DFT results

compound; space group; case; theory; remark; result
Sn₃Ge₃SeS₃Te₂; Cm, monoclinic; -; SG4; doubtful: it includes the strain energy of another functional's geometry; formation energy from the elements -0.27 eV/atom
ZnInGeN₃; P2₁, monoclinic; neutral point defect Vac_Zn, 36-atom supercell, referenced to the pure elements; r²SCAN+D3(BJ); doubtful: it includes the strain energy of another functional's geometry; energy of formation 5.10 eV